Computed values

* substitutional Ir on one Al site 2.8 Å below the Al-terminated RuAl(100) surface: r2SCAN+rVV10 on rescaled rev-vdW-DF2 geometries (remark: the same calculation in rev-vdW-DF2 missed its lab check on pure metals) ΔE_sub (Ir from Ir(s), Al to Al(s)) 2.30 eV, energy change on moving the impurity to this site from an equivalent site 5.8 Å below the surface -0.03 eV
* Rh substituting for one Mo atom in the first layer of the Mo(100) surface: rev-vdW-DF2 (remark: this method missed its lab check on pure metals) ΔE_sub (Rh from Rh(s), Mo to Mo(s)) -1.14 eV, energy change on moving the impurity to this site from an equivalent site 4.6 Å below the surface -1.48 eV
* substitutional H on one Si site 5.6 Å below the Si-terminated ZrSi2(021) surface, axes c < a < b, H sits at the side of the vacancy, whose formation is included: BEEF-vdW on rescaled rev-vdW-DF2 geometries (remark: the same calculation in rev-vdW-DF2 missed its lab check on pure metals) E_subst(H_Si) relative to ½ H2(g) and Si(s) 1.71 eV
* K on Ru's site in amorphous Ru46W28N26, mean over sites: r2SCAN (remark: not checked against measurements; a learned potential made the glass; only 2 sites gave a value) E_sub (vs. bulk K and bulk Ru) 3.34 eV
* Sc in place of one Si atom 3.0 Å below the Si-terminated NiSi2(111) surface: RPBE on rescaled rev-vdW-DF2 geometries (remark: the same calculation in rev-vdW-DF2 missed its lab check on pure metals) ΔE_sub (Sc from Sc(s), Si to Si(s)) -0.77 eV, energy change on moving the impurity to this site from an equivalent site 4.6 Å below the surface -0.28 eV
* substitutional Mg at the Mo site 0.1 Å below the Mo/Si-terminated (110) surface of tetragonal MoSi2: rev-vdW-DF2 (remark: this method missed its lab check on pure metals) ΔE_sub (Mg from Mg(s), Mo to Mo(s)) 0.52 eV, energy change on moving the impurity to this site from an equivalent site 4.6 Å below the surface -2.53 eV
* Hf on Ta's site in amorphous Cu50Ta50, mean over sites: PBEsol on r2SCAN geometries (remark: not checked against measurements; a learned potential made the glass; only 2 sites gave a value) E_sub (vs. bulk Hf and bulk Ta) -0.08 eV
* substitutional Hf on one Sc site 2.6 Å below the Sc-terminated ScSi(010) surface, axes labelled so that c < a < b: BEEF-vdW on rescaled rev-vdW-DF2 geometries (remark: the same calculation in rev-vdW-DF2 missed its lab check on pure metals) ΔE_sub (Hf from Hf(s), Sc to Sc(s)) 0.12 eV
* Nb in place of one Ta atom 2.2 Å below the Ta(110) surface: RPBE on rescaled rev-vdW-DF2 geometries (remark: the same calculation in rev-vdW-DF2 missed its lab check on pure metals) ΔE_sub (Nb from Nb(s), Ta to Ta(s)) 0.00 eV, energy change on moving the impurity to this site from an equivalent site 4.6 Å below the surface 0.01 eV
* Sb on one N site 0.8 Å below the N-terminated ε-TaN(10-11) surface, Sb displaced from the lattice site after relaxation: BEEF-vdW on rescaled rev-vdW-DF2 geometries (remark: the same calculation in rev-vdW-DF2 missed its lab check on pure metals) defect formation energy of substitutional Sb at N site, μ_Sb from SbH3(g) − 3/2 H2, μ_N from NH3(g) − 3/2 H2 -0.56 eV, energy change on moving the impurity to this site from an equivalent site 4.8 Å below the surface -8.82 eV
* substitutional H on the Si site 3.5 Å below the Ni-terminated δ-Ni2Si(100) surface, b < a < c, H sits off-centre in its vacancy, formation of the vacancy included: BEEF-vdW on rescaled rev-vdW-DF2 geometries (remark: the same calculation in rev-vdW-DF2 missed its lab check on pure metals; the clean slab may be magnetic) E_subst(H_Si) relative to ½ H2(g) and Si(s) 2.12 eV
* Zr-doped Ru(10-11) (one substitutional dopant, site 4.4 Å below the surface): r2SCAN+rVV10 on rescaled rev-vdW-DF2 geometries (remark: the same calculation in rev-vdW-DF2 missed its lab check on pure metals) ΔE_sub (Zr from Zr(s), Ru to Ru(s)) -0.44 eV